Bis(ethylcyclopentadienyl)ruthenium adsorbed on a full inhibitor layer of acetylacetone (enol) (bound by Hacac → C5H7O2* + ½ H2; 2.7 per nm²), less one molecule per cell, on clean W(110) (1.48 nm² cell, gas at 10 Pa) was studied in transition-state theory on r2SCAN+rVV10 (remark: not checked against measurements; with estimated vibrations), where its log10(equilibrium coverage) of the molecularly adsorbed species at 250 °C, as a fraction of sites and with reactions neglected equals 0.0.
Within RPBE//rev-vdW-DF2, the reaction Co(iPr-dad)2(g) + 1/3 Si3H8(g) → CoSi(s) + 2 CH3CH(CH3)NCCHNC(CH3)CH3(g) + 10/3 H2(g) (iPr-dad: 1,4-diisopropyl-1,4-diazabutadiene) (remark: this method missed its lab check, putting depositions too far uphill) is found to have an electronic energy of reaction of 1.26 eV, a ΔG at 200 °C with each gas at 1 bar of -2.18 eV, a ΔG at 300 °C with each gas at 1 bar of -2.78 eV and a ΔG at 400 °C with each gas at 1 bar of -3.38 eV.
An O atom (bonded to 3 In; 3.47 Å from the defect) at interstitial H (charge -1; as H on metal; nearest metals In at 1.9 Å, Ga at 2.0 Å, Zn at 2.6 Å, Ga at 3.1 Å and Zn at 3.4 Å) in glassy InGaZnO₄ was studied in LAK on r2SCAN geometries (remark: such values missed their lab check; a learned potential made the glass; usually not the lowest form at this charge), where its electric quadrupole coupling constant C_Q of the O-17 nucleus equals 4.98 MHz.
A C atom (in C9H17HfN2O3; bonded to 3 H and N; one of 3 alike) of the adsorbed product of the step O-Hf(C5H5)(NMe2)2* + O3 → O-Hf(C5H5)(NMe2)(NMeCH2-OOOH)* (earlier: HfCp(NMe2)3 binds at O-H and loses NMe2 as HNMe2) on (101)-oriented α-cristobalite SiO₂ with a single-silanol surface concentration of 4.9 × 10¹⁴ cm⁻² (coverage 0.61 per nm²) was studied in HSE06 ΔSCF on r2SCAN+rVV10 geometries (remark: not checked against measurements; the product may have lower forms), where its carbon 1s binding energy relative to that of C bonded to 3 H and one N in cyclopentadienyl tris(dimethylamino)hafnium vapour equals 0.52 eV.
Within HSE06-D3(BJ) on r2SCAN+rVV10 geometries, one H2 molecule on free-standing graphene with a 21.8° tilt boundary of pentagons and heptagons (remark: r2SCAN+rVV10 missed its lab check on the few such cases measured; partly strain, at r2SCAN+rVV10's lattice constant) is found to have a ΔE (free gas → permeation TS) of 7.33 eV and a translocation barrier measured from the physisorption minimum of 7.40 eV.
A Cl atom (bonded to 3 Ru of the surface) of reacted HfCp2Cl2 (split into C10H10ClHf (on Ru) and Cl (on Ru)) on clean Ru(0001) (coverage 0.99 per nm²) was studied in PBEsol ΔSCF on r2SCAN+rVV10 geometries (remark: its lab check passed, but had no case like this; other products may be lower), where its Cl 2p3/2 core-level binding energy (CLBE, Fermi-level reference, aligned to one measured peak) equals 199.08 eV.
Within HSE06 hybrid DFT, an Osᵢ center in diamond cubic silicon [#227] (charge 0, spin 1, about Td symmetry, nucleus: Si with 4 Si at 2.32 to 2.35 Å, 4.78 Å from the atom with the most spin, mean of 4 alike) (remark: the isotropic part lacks core polarization) is found to have an eigenvalue of A(²⁹Si) closest to zero of 5.52 MHz, a middle principal silicon-29 HFC value by magnitude of 5.52 MHz and a silicon-29 hyperfine interaction along the principal axis of strongest coupling of 6.57 MHz.
wurtzite GaN with 8.33% Lu on the cation sublattice ((0001) film at +2% biaxial strain, one quasi-random Ga44Lu4N48 cell) was studied in DFT (PBEsol) (remark: the same calculation in r2SCAN+rVV10 missed its lab check), where its ε∞,⊥ equals 6.19 and its out-of-plane optical dielectric constant (parallel to c) equals 6.27.
the reaction SiH(CH3)3* → Si(CH3)3* + H* on Ir(111) was studied in harmonic transition-state theory on RPBE//rev-vdW-DF2 (remark: the path may rise further; it probably has a faster way to split; only an estimate, as no saddle converged), where its log10 of the reverse rate constant in s⁻¹ at 300 °C, per site at unit coverages equals 3.3 and its log10 γ at 300 °C, γ = reaction probability per gas-surface collision equals -6.8.
a neutral Li atom interacting with a neutral Mo atom in vacuum (lowest electronic state found, spin-unrestricted) was studied in scalar-relativistic Hartree-Fock (remark: unlike r2SCAN's), where its difference between the numbers of majority- and minority-spin electrons at 1.1 Å equals 1 and its difference between the numbers of majority- and minority-spin electrons at 1.4 Å equals 5.
Within HSE06 on r2SCAN geometries, an O atom (bonded to 4 Zn; 3.81 Å from the defect) at an O vacancy holding one H (charge +1; as H on metal; the missing O was bonded to 1 In and 3 Zn; nearest metals Zn at 1.9 Å, In at 2.1 Å, Zn at 2.3 Å, Zn at 2.8 Å and Zn at 3.2 Å) in amorphous oxide of In and Zn in the atomic ratio 1:3 (remark: such values missed their lab check; a learned potential made the glass) is found to have an electric quadrupole coupling constant C_Q of the O-17 nucleus of 1.41 MHz.
Within a mean-field microkinetic model on r2SCAN+rVV10//rev-vdW-DF2 (worse than guessing on published processes), AB-type thermal ALD of Rh on the Rh(111) surface (A = Rh(hfac)(CO)₂, B = CH₃OH) (doses: 10 Pa for 2 s then 100 Pa for 10 s, with 5 s purges, hfac: hexafluoroacetylacetonate) (remark: this model missed its lab check; the model has no sink for the precursor's carbon, so any that stays limits growth; the slab's lower magnetic state isn't used; no growth of Rh, with solid C favoured; that may be false, as this functional puts deposition too far uphill) is found to have a net Rh growth per cycle at 100 °C of 0.00 atoms/nm², a net Rh growth per cycle at 200 °C of 0.00 atoms/nm² and a net Rh growth per cycle at 300 °C of 0.00 atoms/nm².
Within r2SCAN meta-GGA, LiNbO3 [R3c] (LiNbO3-type structure, in compression along [0001], other stresses relaxed) (remark: past the first instability in r2SCAN) is found to have an E_strain at 18% compressive strain of 243.5 meV/atom, an E_strain at 20% compressive strain of 302.4 meV/atom, an E_strain at 22% compressive strain of 367.3 meV/atom, an E_strain at 24% compressive strain of 437.6 meV/atom, an E_strain at 26% compressive strain of 512.1 meV/atom and an E_strain at 26.5% compressive strain of 531.1 meV/atom.
Within r2SCAN+rVV10 on rescaled rev-vdW-DF2 geometries, N substituting for one Mo atom 0.7 Å beneath the stepped Mo(321) surface (N relaxes off the site) (remark: the same calculation in rev-vdW-DF2 missed its lab check on pure metals; metastable, as the impurity lies lower away from the site) is found to have a substitutional impurity formation energy (μ_N set by gaseous NH₃ minus 3/2 H₂, μ_Mo by bulk solid Mo) of 0.60 eV and a segregation energy E_seg with respect to the same type of site at a depth of 4.0 Å (negative if this site is favoured) of -2.01 eV.
the reaction acac* + O* → CH3C(O)CHC(CH2)O* + OH* on Cu(111) (acac: acetylacetonate) was studied in r2SCAN+rVV10//rev-vdW-DF2 (remark: the same calculation in rev-vdW-DF2 missed its lab check; a lower minimum lies just before the saddle), where its reaction barrier referenced to the separately adsorbed reactants equals 0.42 eV.
CoAl [Pm-3m] (in tension along [111], other stresses relaxed) was studied in DFT (PBEsol) (remark: not checked against measurements), where its engineering strain corresponding to the ideal tensile strength equals 25 %.
Interstitial N in monoclinic HfO2 [P21/c] (charge 0, spin 1/2, about C1 symmetry, nucleus: O with 4 Hf at 2.16 to 2.25 Å, 2.76 Å from the atom with the most spin) was studied in PBEsol on HSE06 geometries, where its isotropic ¹⁷O hyperfine constant A_iso equals -13.2 MHz, its ¹⁷O dipolar hyperfine coupling T (A∥ = a_iso + 2T) equals -5.31 MHz, its ¹⁷O NQCC equals -0.78 MHz and its Voronoi spin population of the atom equals 0.035 electrons.
a free-standing (001) film of 2 cation layers cut from monoclinic (P21/c) ZrO2 (in-plane lattice relaxed, with areas as cut, bare) was studied in r2SCAN+rVV10 (remark: not checked against measurements; the film left that phase as it relaxed, and what it became depends on the search), where its lower principal in-plane strain from the bulk's lattice (positive if tensile) equals -10.24 %, its higher principal in-plane strain from the bulk's lattice (positive if tensile) equals 7.58 % and its energy gained by relaxing the in-plane lattice equals 845.0 meV per cation.
An O atom (bonded to 1 In and 3 Zn; 2.58 Å from the defect) at an O vacancy holding one H (charge -1; as H on metal; the missing O was bonded to 1 In, 1 Ga and 2 Zn; nearest metals In at 1.9 Å, Ga at 1.9 Å, Zn at 2.4 Å, Zn at 2.4 Å and Zn at 3.4 Å) in amorphous indium gallium zinc oxide with an atomic ratio of In:Ga:Zn = 2:1:3 was studied in r2SCAN meta-GGA (remark: such values missed their lab check; a learned potential made the glass; it may ionize in a larger cell; metals trap two of the electrons, and in HSE06 such forms are almost never as stable as charge +1; the sign means little, as η is near 1), where its electric quadrupole coupling constant C_Q of the O-17 nucleus equals 1.61 MHz and its electric-field-gradient (EFG) asymmetry η equals 0.96.
A top In atom (originally bonded to 6 F) carrying 2 I (the surface has 2 F fewer) on InF₃(011̄2) (1.17 nm² cell) was studied in r2SCAN+rVV10 (remark: a state may be metastable), where its In Bader charge equals 1.92 e, its summed ligand Bader charge equals -0.69 e, its displacement of the In atom toward the vacuum equals 0.14 angstrom, its shortest bond distance from the In atom to the surface equals 2.06 angstrom and its number of bonds still linking the In atom to the surface equals 4.
TaI₃ adsorbed on the nitrogen-terminated (101̄1) face of epsilon-phase TaN was studied in rev-vdW-DF2 (remark: this method missed its lab check; some starts fell apart, so it may be short-lived), where its adsorption energy E_ads (negative = bound) equals -6.78 eV and its formation energy with Ta(s), HI(g) and H₂(g) as reference states equals -6.36 eV.
Within DLPNO-CCSD(T)/CBS//B3LYP-D4 plus ωB97M-V/SMD solvation, OH⁻-mediated Si–O bond scission in the SiO₂ model cluster Si(OH)F₂-OSiH₃ in water (3 further explicit waters, etchant at 1 mol/L, associative path) (remark: this method missed its lab check) is found to have a Gibbs free energy barrier at 25 °C (largest rise from the reactants or any preceding minimum) of 64.2 kJ/mol and a log10 of the Eyring rate constant per bond (s⁻¹) at 25 °C and 1 M etchant of 1.6.
Within r2SCAN+rVV10//PBE0-D3(BJ), the gas-phase reaction CH3CH(CH3)NHCCH → CH3CHCH2 + CHCNH2 (remark: not checked against measurements) is found to have a ΔH_298K of reaction of 85.8 kJ/mol.
WF6 adsorbed on a full inhibitor layer of acetylacetone (enol) (bound by Hacac + NH2* → C5H7O2* + NH3; 3.4 per nm²) on a-Si₃N₄ surface bearing 4.3 NH₂ groups and 4.3 NH groups per nm² (1.16 nm² cell) was studied in r2SCAN+rVV10 (remark: one patch of a glass that a learned potential made; the slab has a lower form), where its minimum interatomic distance between F of the adsorbed molecule and H of the inhibitor layer equals 2.49 angstrom, its Δz of the precursor's W from the undisturbed layer's top heavy atom, positive above it equals 1.6 angstrom and its Bader charge of the adsorbate equals -0.10 e.
Within r2SCAN ΔSCF on r2SCAN+rVV10 geometries, a surface Al atom (bonded to 3 O, and to C of the adsorbate; 0.5 Å above the adsorbate-free surface's top heavy atom; one of 2 alike) beside reacted InMe3 (split into CH3In (on O) and 2 × CH3 (on Al)) on clean α-Al₂O₃(0001) (coverage 0.73 per nm²) (remark: its lab check passed, but had no case like this; its calibration, in a metal, may not carry over; other products may be lower) is found to have an Al 2p3/2 core-electron binding energy (CEBE) from the adsorbate-free substrate's vacuum level on a scale anchored to one measured line of 77.75 eV.
Within PBEsol + Boltzmann transport with a constant relaxation time, TiLa₃Sb₅ [#193] (r2SCAN structure) (remark: the same calculation in r2SCAN missed its lab check on Hall coefficients for a constant mean free path; without dispersion, so weakly bound layers or chains may lie too far apart; the mean Hall coefficient's sign depends on the scattering that is assumed; so anisotropic that a polycrystal's value can lie far from the mean) is found to have an ordinary RH (B ∥ a, B → 0, 295 K) of 9.74 ×10⁻¹⁰ m³/C, an ordinary weak-field Hall coefficient at 295 K with the field along the c axis (negative for electron-like carriers) of -9.54 ×10⁻¹⁰ m³/C and a low-field ordinary Hall constant at 295 K, averaged over field directions (positive if hole-like) of 3.31 ×10⁻¹⁰ m³/C.
An F atom (in F5Mo; bonded to Mo, and to Ti of the surface; F-Mo 1.99 Å, F-surface Ti 2.12 Å) of reacted MoF6 (split into F5MoO (with O from the slab, on Ti) and F (on Ti)) on surface-hydroxylated anatase TiO₂(001) (4.7 OH_t/nm²) (coverage 0.78 per nm²) was studied in HSE06 ΔSCF on r2SCAN+rVV10 geometries (remark: its lab check passed, but had no case like this; the real surface's full reconstruction is left out; other products may be lower), where its F 1s core-electron binding energy (CEBE) from the adsorbate-free substrate's vacuum level on a scale anchored to one measured line equals 691.68 eV.
Within r2SCAN+rVV10, the reaction OH* + aniline → NHPh* + H2O on wurtzite CoO(0001) with 5.7 bridging OH per nm² (a model of cobalt's native oxide) (1.40 nm² cell) is found to have a Bader charge on the reacting O atom in the transition state of -1.26 e, a Bader charge on the reacting N atom in the transition state of -1.23 e and a Bader charge on the reacting H atom in the transition state of 0.59 e.
Within r2SCAN meta-GGA, an O atom (bonded to 2 In and 2 Ga; 3.67 Å from the defect) at interstitial H (charge -1; as a hydroxyl; nearest metals Zn at 2.3 Å, Zn at 2.5 Å, Zn at 2.7 Å, In at 2.7 Å and In at 2.8 Å) in amorphous indium gallium zinc oxide with an atomic ratio of In:Ga:Zn = 4:2:3 (remark: not checked against measurements; a learned potential made the glass; it may ionize in a larger cell; metals trap two of the electrons, and in HSE06 such forms are almost never as stable as charge +1; without the cell's charged background, about 0.2 eV higher per unit of positive charge; with the core hole its sign may differ) is found to have an initial-state ΔBE(O 1s) vs. the O mean in the defect-free film of 0.03 eV and an initial-state O 1s core-level binding energy shift relative to the same atom in the defect-free structure of 0.18 eV.
The Al_Y–Zr_Y pair in cubic yttria [#206] (charge -1, C1 symmetry, local vibrational mode: the only one found about its light atoms, mainly a stretch of O-Al) was studied in HSE06 at r2SCAN's lattice (remark: its lab check passed, but had no case like this; the structure may be metastable in r2SCAN), where its harmonic vibrational wavenumber equals 650 cm-1.
Within PBEsol (partly with r2SCAN force constants) + T-matrix, a La_C center in 4H-silicon carbide [#186] (4H polytype, hexagonal (h) C site, charge -1, La relaxed off the site) (remark: not checked against measurements; the defect's scattering is probably a little low; a weak resonance can come from the cell's size; from a small supercell, whose images affect the defect strongly) is found to have a resonance frequency for phonon scattering of 3.1 THz.
Within r2SCAN with half a core hole, an O atom (neighbours Ga at 1.89 Å (which has 4 O), Zn at 1.97 Å (4 O), Zn at 2.01 Å (4 O), Zn at 2.04 Å (4 O); 2.21 Å from the defect) at an O vacancy (charge +2; the missing O was bonded to 2 Ga and 1 Zn; nearest metals Ga at 1.7 Å, Zn at 1.9 Å, Ga at 1.9 Å, Zn at 3.3 Å and In at 3.3 Å) in amorphous indium gallium zinc oxide with an atomic ratio of In:Ga:Zn = 1:1:2 (1 eV broadening, energy scale calibrated to ZnO's measured peak) (remark: such values missed their lab check; a learned potential made the glass; the structure isn't a minimum in HSE06; includes a lasting rearrangement of the glass) is found to have an oxygen K-edge photoabsorption onset (defined by σ reaching 0.25 Mb) of 532.64 eV, a center of mass of the O K-edge XAS spectrum between 528 and 548 eV of 538.95 eV, an O K-edge XANES peak energy (peak 1 of 3) of 535.8 eV, an absorption peak position E_peak at the O K edge (peak 2 of 3) of 537.7 eV and an O K-edge XAS peak energy E_peak (3rd of 3) of 545.8 eV.